compound  space group  system  functional  remark  result
4H-SiC  P6$_3$mc  $\mathrm{Fe_{Si}}$, 4H, q = -2, S = 2, Si(h) site, approx. Cs symmetry  PBEsol on HSE06 geometries  sensitive to the k-mesh  total spin-up minus spin-down population of the C atoms 0.61 electrons; total spin-up minus spin-down population of the Fe atoms 3.10 electrons; total spin-up minus spin-down population of the Si atoms 0.28 electrons
monoclinic HfO2  P21/c  C on O's site next to N on O's site, charge +2, spin 1/2, on the O site with 3 Hf at a mean 2.08 Å and the O site with 3 Hf at a mean 2.08 Å, about C1 symmetry  DD-PBE0 on HSE06 geometries  -  total spin-up minus spin-down population of the C atoms 0.41 electrons; total spin-up minus spin-down population of the Hf atoms 0.23 electrons; total spin-up minus spin-down population of the N atoms 0.22 electrons; total spin-up minus spin-down population of the O atoms 0.14 electrons
β-Si$_3$N$_4$  P6$_3$/m  $\mathrm{C_{N}}$-$\mathrm{C_{Si}}$, S = 1/2 center of charge 0 and roughly Cs symmetry, on the N site coordinated by 3 Si at 1.73 Å on average  r2SCAN on HSE06 geometries  -  total spin-up minus spin-down population of the C atoms 0.74 electrons; total spin-up minus spin-down population of the N atoms 0.23 electrons; total spin-up minus spin-down population of the Si atoms 0.04 electrons
diamond cubic Si  Fd-3m  C on Si's site next to interstitial Co, charge 0, spin 1/2, about C2v symmetry  r2SCAN on HSE06 geometries  -  total spin-up minus spin-down population of the C atoms -0.03 electrons; total spin-up minus spin-down population of the Co atoms 1.00 electrons; total spin-up minus spin-down population of the Si atoms 0.03 electrons
alpha-quartz SiO2  P3221  C on O's site next to Ge on Si's site, charge 0, spin 1, about C1 symmetry  r2SCAN on HSE06 geometries  -  total spin-up minus spin-down population of the C atoms 1.73 electrons; total spin-up minus spin-down population of the Ge atoms 0.03 electrons; total spin-up minus spin-down population of the O atoms 0.21 electrons; total spin-up minus spin-down population of the Si atoms 0.04 electrons
C  Fd-3m  Cl on C's site, charge +1, spin 1, about C2v symmetry  DD-PBE0 on HSE06 geometries  -  total spin-up minus spin-down population of the C atoms 1.71 electrons; total spin-up minus spin-down population of the Cl atoms 0.29 electrons
HfZrO4  Pc  C on O's site next to a vacancy of O, polar orthorhombic phase, Hf and Zr in alternate (001) planes, charge -1, spin 1/2, on the O site with 1 Hf and 2 Zr at a mean 2.11 Å and the O site with 2 Hf and 2 Zr at a mean 2.19 Å, about C1 symmetry  r2SCAN on HSE06 geometries  this charge is never the stable one  total spin-up minus spin-down population of the C atoms 0.06 electrons; total spin-up minus spin-down population of the Hf atoms 0.18 electrons; total spin-up minus spin-down population of the O atoms 0.28 electrons; total spin-up minus spin-down population of the Zr atoms 0.48 electrons